First-principles data

1. karrooite (MgTi2O5) in Cmcm: rigid-ion Morse (force field) lowest zone-centre optic mode frequency (negative when imaginary) 103.0 cm⁻¹
2. Hg2BrI in P42cm: HSE06+D3(BJ) formation energy -0.06 eV/atom
3. PF3 in Ama2: r2SCAN+D3(BJ) theoretical band-gap energy 6.14 eV
4. AgCuZnSiTe2Se2 in P1: LDA formation energy -0.22 eV/atom
5. ordered Sc<sub>0.6</sub>In<sub>0.4</sub>N in R-3m: PET-OMAD-S (machine-learned potential) single-crystal elastic constant C44 89.75 GPa, Poisson's ratio ν<sub>H</sub> in the Hill approximation 0.257, polycrystalline longitudinal sound velocity 7.394 km s⁻¹, v<sub>t</sub> (polycrystal) 4.231 km s⁻¹, Θ<sub>D</sub> (elastic) 616.4 K
6. Rb<sub>3</sub>Ag<sub>3</sub>Sb<sub>2</sub> in R-3m: OFR2 theoretical band-gap energy 1.36 eV
7. TiAuZn<sub>2</sub> in P4/mmm: r2SCAN+rVV10 (remark: doubtful: it includes the strain energy of another functional's geometry) formation energy -0.25 eV/atom
8. Pd<sub>9</sub>AlIn<sub>2</sub> in Immm: HSE06 density of states N(E) averaged over approximately E<sub>F</sub> ± 0.4 eV 0.277 states/eV per atom, mixing enthalpy with respect to I4/mmm Pd<sub>3</sub>In and I4/mmm Pd<sub>3</sub>Al -1.533 meV/atom
9. TiNb2RuN4 in P-3m1: SevenNet-0 (machine-learned potential) incompressibility 266 GPa
10. CaSnO<sub>3</sub> in R-3: r2SCAN lowest zone-centre optic mode frequency (negative when imaginary) 157.7 cm⁻¹, direction-averaged optical dielectric constant 3.579, orientationally averaged refractive index in the long-wavelength limit 1.892
11. InGa2P2As in I-4m2: PBEsol on HSE06 bands+SOC mean mobility of electrons over crystal directions at room temperature 3492 cm² V⁻¹ s⁻¹, electron mobility perpendicular to the c axis at room temperature 3616 cm² V⁻¹ s⁻¹, 300 K electron mobility along the crystallographic c-axis 3244 cm² V⁻¹ s⁻¹, average electron mobility in the strained plane at room temperature 3616 cm² V⁻¹ s⁻¹, μ<sub>e</sub> at room temperature (⊥ strained plane) 3244 cm² V⁻¹ s⁻¹, hole mobility at room temperature averaged over x, y and z 328.7 cm² V⁻¹ s⁻¹
12. Sr<sub>3</sub>Ca<sub>2</sub>ZnN<sub>3</sub>Cl<sub>3</sub> in Cm: vdW-DF-cx electron effective mass 0.33 mₑ
13. B<sub>5</sub>N<sub>3</sub>PAs in Imm2, biaxial ε<sub>∥</sub> = +3%, (100) plane: PET-OMAD-S (machine-learned potential) strain energy per atom 23.54 meV/atom, average in-plane stress (σ<sub>xx</sub> + σ<sub>yy</sub>)/2 (tensile > 0) 14.78 GPa
14. Hg<sub>2</sub>ZnSeTe<sub>2</sub> in I-4m2: PBEsol (remark: without LO-TO splitting) highest Γ-point phonon frequency 179 cm⁻¹
15. TaNb<sub>2</sub>Co<sub>6</sub>Cu<sub>3</sub> in Immm: r2SCAN formation energy 0.02 eV/atom
16. RuPt4 in R-3m: r2SCAN+rVV10 cell volume per atom 14.8 Å³/atom